First-principles data

Formula	Theory	Remark	Energy of formation from Mo(s), CH4(g), H2O(g), NH3(g) and H2(g) [eV]
MoCp(CO)(NO) adsorbed on Mo(110)	optB88-vdW//rev-vdW-DF2	the same calculation in rev-vdW-DF2 missed its lab check	4.66